DFT results

Formula & Symmetry & Case & Functional & Remark & Result \\
\hline
ScRu$_{2}$Ga$_{2}$ & P4/mbm, no. 127 & Ge substituting for Ga (Ge$_\text{Ga}$), 1 out of 12 & DFT-r2SCAN & - & lattice constant a 7.090 Å; lattice constant c 3.012 Å; mean distance from the doped site to its 11 nearest neighbours 2.685 Å; change in volume per atom 0.088 % \\
Ti3Ta2NbRu6 & I4mm & neutral Ti-on-Ru antisite (site 2 of 3), 24-atom cell, from the pure elements & DFT-HSE06 & doubtful: it includes the strain energy of another functional's geometry & formation energy 0.2 eV \\